YScN<sub>2</sub> (space group R3m) by HSE03 -> calculated electronic band gap 0.7 eV
KAlO<sub>2</sub> (space group P6<sub>3</sub>/mmc) by B1WC -> calculated electronic band gap 6.1 eV
Tl2WCl6 (space group Fm-3m) by LDA -> calculated electronic band gap 0.0 eV
BaCuSn (space group P-6m2), lattice parameters set to BaAuSn values by LDA -> calculated electronic band gap 0.0 eV